First-principles data

formula; space group; theory; result
Hf3Zr2Si4; P21/c; DFT (r2SCAN); "first-neighbor distance r(Si–Si) 2.45 Å; Hf–Si nearest-neighbor distance 2.62 Å; Zr–Si nearest-neighbor distance 2.77 Å"
AlGa2Ta; No. 139; DFT (r2SCAN); "first-neighbor distance r(Ga–Ga) 2.69 Å; Ta–Al nearest-neighbor distance 2.69 Å"
La2Ca4As3O2; No. 139; DFT (r2SCAN); "Ca–O nearest-neighbor distance 2.33 Å; La–O nearest-neighbor distance 2.38 Å; Ca–As nearest-neighbor distance 2.99 Å; La–As nearest-neighbor distance 3.19 Å"
VNb3Mn2O12; No. 7; r2SCAN+U; "V–O nearest-neighbor distance 1.68 Å; Nb–O nearest-neighbor distance 1.80 Å; Mn–O nearest-neighbor distance 2.10 Å"
molybdenum diarsenide (MoAs2); No. 12; DFT (r2SCAN); "first-neighbor distance r(As–As) 2.44 Å; Mo–As nearest-neighbor distance 2.58 Å"
PtSnF6; C2/m; r2SCAN+rVV10; "Sn–F nearest-neighbor distance 1.89 Å; Pt–F nearest-neighbor distance 1.99 Å"
Ta2S8I; No. 97; r2SCAN+rVV10; "first-neighbor distance r(S–S) 2.13 Å; Ta–S nearest-neighbor distance 2.46 Å; S–I nearest-neighbor distance 3.20 Å"
Cu4SrSi; No. 65; DFT (r2SCAN); "Cu–Si nearest-neighbor distance 2.42 Å; first-neighbor distance r(Cu–Cu) 2.56 Å; Sr–Cu nearest-neighbor distance 3.00 Å"
alpha-Hg3K2Ge2S8; -; r2SCAN+rVV10; "Ge–S nearest-neighbor distance 2.17 Å; Hg–S nearest-neighbor distance 2.36 Å; K–S nearest-neighbor distance 3.20 Å"
AlBiGeO5; No. 55; DFT (r2SCAN); "Ge–O nearest-neighbor distance 1.78 Å; Al–O nearest-neighbor distance 1.91 Å; Bi–O nearest-neighbor distance 2.30 Å"
C4H10N10O8P2Zn3; C2/c; r2SCAN+rVV10; "N–H nearest-neighbor distance 1.01 Å; C–N nearest-neighbor distance 1.32 Å; P–O nearest-neighbor distance 1.53 Å; Zn–O nearest-neighbor distance 1.90 Å; Zn–N nearest-neighbor distance 1.96 Å"
HoNa2IO6; No. 14; DFT (r2SCAN); "I–O nearest-neighbor distance 1.87 Å; Ho–O nearest-neighbor distance 2.21 Å; Na–O nearest-neighbor distance 2.37 Å"
GeAs2Te4; No. 62; r2SCAN+rVV10; "As–Te nearest-neighbor distance 2.64 Å; Ge–Te nearest-neighbor distance 2.72 Å"
AlIrSc; No. 62; DFT (r2SCAN); "Ir–Al nearest-neighbor distance 2.52 Å; Sc–Ir nearest-neighbor distance 2.72 Å"
Ti4Sb2P; No. 55; DFT (r2SCAN); "Ti–P nearest-neighbor distance 2.35 Å; Ti–Sb nearest-neighbor distance 2.76 Å"
Tl4Y5Li4; No. 87; DFT (r2SCAN); "Li–Tl nearest-neighbor distance 2.81 Å; Y–Tl nearest-neighbor distance 3.17 Å"
Ru3YSi2; No. 191; DFT (r2SCAN); "Ru–Si nearest-neighbor distance 2.42 Å; Y–Si nearest-neighbor distance 3.19 Å"
Ir3NiB3; No. 148; DFT (r2SCAN); "Ir–B nearest-neighbor distance 2.11 Å; Ni–B nearest-neighbor distance 2.14 Å"
GaK3H6; No. 36; DFT (r2SCAN); "Ga–H nearest-neighbor distance 1.58 Å; K–H nearest-neighbor distance 2.76 Å"
Co2Si3P; P-4m2; DFT (r2SCAN); "Co–P nearest-neighbor distance 2.27 Å; Co–Si nearest-neighbor distance 2.27 Å"
La2SbTe; No. 59; r2SCAN+rVV10; "La–Sb nearest-neighbor distance 3.19 Å; La–Te nearest-neighbor distance 3.25 Å"
C13H11NSSe; No. 2; r2SCAN+rVV10; "C–H nearest-neighbor distance 1.08 Å; first-neighbor distance r(C–C) 1.21 Å; C–N nearest-neighbor distance 1.31 Å; C–S nearest-neighbor distance 1.75 Å; C–Se nearest-neighbor distance 1.92 Å"
C6H6O6U; No. 58; r2SCAN+rVV10; "H–C nearest-neighbor distance 1.08 Å; C–O nearest-neighbor distance 1.26 Å; U–O nearest-neighbor distance 1.77 Å"
Zn5Mn3; No. 65; DFT (r2SCAN); "Mn–Zn nearest-neighbor distance 2.65 Å; first-neighbor distance r(Zn–Zn) 2.69 Å"
PuNaKBr6; No. 163; r2SCAN+rVV10; "Pu–Br nearest-neighbor distance 2.76 Å; Na–Br nearest-neighbor distance 2.92 Å; K–Br nearest-neighbor distance 3.22 Å"
RhPbH2F8; No. 12; r2SCAN+rVV10; "H–F nearest-neighbor distance 0.99 Å; Rh–F nearest-neighbor distance 1.90 Å; Pb–F nearest-neighbor distance 2.46 Å"
AlPt2Ba; No. 166; DFT (r2SCAN); "Pt–Al nearest-neighbor distance 2.57 Å; Ba–Pt nearest-neighbor distance 3.40 Å"
IrBaSi; No. 64; DFT (r2SCAN); "Ir–Si nearest-neighbor distance 2.27 Å; Ba–Ir nearest-neighbor distance 3.50 Å"
C16H13ClO2; P21; r2SCAN+rVV10; "C–H nearest-neighbor distance 1.08 Å; C–O nearest-neighbor distance 1.23 Å; first-neighbor distance r(C–C) 1.34 Å; C–Cl nearest-neighbor distance 1.74 Å"
LiBiI4; P2/m; r2SCAN+rVV10; "Li–I nearest-neighbor distance 2.98 Å; Bi–I nearest-neighbor distance 3.05 Å"
RbAgN2O6; No. 14; DFT (r2SCAN); "N–O nearest-neighbor distance 1.24 Å; Ag–O nearest-neighbor distance 2.35 Å; Rb–O nearest-neighbor distance 2.89 Å"
Ir5Sc2B2P; No. 127; DFT (r2SCAN); "Ir–B nearest-neighbor distance 2.23 Å; Ir–P nearest-neighbor distance 2.58 Å; Sc–B nearest-neighbor distance 2.59 Å"